| Formula | Symmetry | Case | Method | Remark | Result |
|---|---|---|---|---|---|
| In2GaAlS6 | No. 187 | - | RPBE+D3 | - | formation energy -0.69 eV atom⁻¹ |
| HgZnSSe | No. 160 | 2 GPa | Stillinger-Weber (force field) | - | lowest optical-branch frequency at the BZ center (negative for an imaginary mode) 75.00 cm-1 |
| GaAlN2 | No. 156 | +1% biaxial (0001) strain at constant perpendicular cell length | DFT-PBE | - | average nearest-neighbour interatomic distance 1.934 Å; minimum first-shell coordination distance d_min of Ga 1.966 Å; distance from gallium to the furthest atom in its first coordination sphere 1.993 Å |
| PbSi3CGe3 | No. 8 | - | LAK | - | calculated direct band gap 0.476 eV |
| SiSn | No. 225 | - | revTPSS | doubtful: it includes the strain energy of another functional's geometry | formation energy 0.26 eV atom⁻¹ |
| TaSn3S7Se | No. 156 | - | r²SCAN+rVV10 | - | formation energy -0.69 eV atom⁻¹ |
| LaLi2AlO4 | No. 12 | 10 GPa | PET-OMAD-S (machine-learned potential) | - | cell volume per atom 11.0 Å^3/atom |
| RuCoNiSi6 | P3m1 | - | DFT-PBEsol | - | lattice parameter along the a axis 3.812 Å; unit-cell parameter c 9.565 Å; ρ 5.343 g/cm^3; average nearest-neighbour interatomic distance 2.313 Å; minimum first-shell coordination distance d_min of Co 2.257 Å; distance from cobalt to the furthest atom in its first coordination sphere 2.341 Å |